Simulation summary

ordered Hf0.5Zr0.25Ti0.25O2 (Amm2, No. 38) by PET-OMat-S (machine-learned potential) -> volume 11 Å³ per atom
Ba3ZrHf2O9 (Cmmm, No. 65) by r2SCAN (remark: doubtful: it includes the strain energy of another functional's geometry) -> energy of formation -3.7 eV per atom
ordered W0.25Mo0.75S2 (Imm2, No. 44), (010) in-plane biaxial strain of +1%, no out-of-plane cell relaxation by GFN1-xTB (tight binding) (remark: doubtful: it relaxed to a cell whose proportions differ from the given one's by over 8%) -> hole mass (harmonic mean over directions) 0.920 m_e, energy relative to the unstrained cell 2.207 meV/atom, mean in-plane stress, positive in tension 1.972 GPa
ordered Si0.5Ge0.5 (R3m, No. 160), +1% (0001) biaxial strain by PET-MAD-S 1.6 (machine-learned potential) -> volume 22 Å³ per atom